Relaxed structures from a DFT study of the reaction SiHCl3* → SiCl3* + H* on Si-terminated Mo3Si(110) precovered with 3.7 N(CH3)2 per nm²

They can include metastable forms and reference structures, such as a clean host or a free molecule. Learned potentials proposed many of the starting structures, and made any amorphous part.

A slab (C10H30Mo48N5Si24), relaxed in rev-vdW-DF2 with the first 32 atoms held:
117
Lattice="11.9807 0 0 -3.9936 11.2955 0 0 0 25" pbc="T T F"
Si 5.99 0 6
Si 9.984 1.412 6
Si 1.997 2.824 6
Si 5.99 4.236 6
Si -1.997 5.648 6
Si 1.997 7.06 6
Si 5.99 8.472 6
Si -1.997 9.884 6
Mo 0.499 0.706 6.865
Mo 3.494 0.706 6.865
Mo -0.499 3.53 6.865
Mo 8.486 3.53 6.865
Mo 4.493 6.354 6.865
Mo 7.488 6.354 6.865
Mo 0.499 9.178 6.865
Mo 3.494 9.178 6.865
Mo 7.987 0.706 7.729
Mo 5.99 2.118 7.729
Mo 3.994 3.53 7.729
Mo 1.997 4.942 7.729
Mo 0 6.354 7.729
Mo -1.997 7.766 7.729
Mo 7.987 9.178 7.729
Mo 5.99 10.589 7.729
Mo 1.498 2.118 8.594
Mo 10.483 2.118 8.594
Mo 6.489 4.942 8.594
Mo 9.485 4.942 8.594
Mo 2.496 7.766 8.594
Mo 5.491 7.766 8.594
Mo -1.498 10.589 8.594
Mo 1.498 10.589 8.594
Si 0.005 0.009 9.443
Si 3.979 1.402 9.433
Si -0.009 4.218 9.434
Si 4.006 5.661 9.438
Si 7.987 7.051 9.445
Si 0.01 8.469 9.444
Si 3.985 9.879 9.435
Si 7.983 2.838 9.451
Mo 9.439 0.651 10.319
Mo 6.523 0.771 10.33
Mo 5.423 3.456 10.305
Mo 2.558 3.617 10.319
Mo 1.444 6.261 10.303
Mo -1.451 6.416 10.341
Mo -2.53 9.126 10.315
Mo 6.526 9.232 10.32
Mo 2.009 0.708 11.144
Mo 3.998 7.758 11.144
Mo 1.994 9.184 11.144
Mo -0.009 2.128 11.152
Mo 9.99 3.534 11.157
Mo 8.004 4.946 11.168
Mo 5.988 6.363 11.162
Mo 0.002 10.595 11.154
Mo 7.531 2.146 12.042
Mo 8.453 7.749 12.012
Mo -0.457 7.836 12.033
Mo 4.464 10.527 12.002
Mo 7.518 10.64 12.004
Mo 4.455 2.049 12.081
Mo 0.439 4.894 12.086
Mo 3.534 4.993 12.115
Si 2.027 2.89 12.679
Si 5.954 4.143 12.664
Si 1.949 6.998 12.663
Si -2.019 9.869 12.835
Si 2.034 11.293 12.835
Si 9.951 1.336 12.854
Si -1.998 5.696 12.862
Si 6.029 8.502 12.853
H 3.428 0.539 14.382
H 5.165 6.233 14.416
H 7.642 5.488 14.521
H 0.845 9.172 14.468
H 0.066 0.578 14.605
N 10.214 1.599 14.571
N 9.726 5.74 14.61
N 5.724 8.254 14.575
N -1.926 10.241 14.558
N 2.013 10.924 14.558
H 8.503 2.804 14.773
H -0.207 6.053 15.005
C 2.765 0.081 15.128
H 6.721 1.531 15.073
C 5.115 7.065 15.133
H 8.801 8.636 15.07
C 1.605 9.645 15.109
H 6.178 10.257 15.059
C 11.502 1.351 15.172
H 0.158 2.264 15.183
H 2.452 8.937 15.201
C 9.41 2.527 15.334
C 8.428 5.714 15.255
H 4.046 7.229 15.385
C 6.51 0.564 15.548
H 2.064 0.857 15.49
H 9.968 3.457 15.534
C -1.165 5.984 15.541
C 5.771 9.351 15.528
C -2.622 9.452 15.554
H 8.187 6.689 15.723
H 4.758 9.593 15.906
H 7.44 0.203 16.026
H -0.617 11.058 15.991
H 8.392 4.952 16.057
H 5.635 6.76 16.062
H -1.319 6.926 16.101
H 1.173 9.782 16.115
H -3.341 10.07 16.125
H 11.387 1.007 16.219
H 5.758 0.729 16.344
H 9.104 2.087 16.303
H -1.086 5.169 16.287
H -1.91 9.018 16.282
H 6.394 9.084 16.403
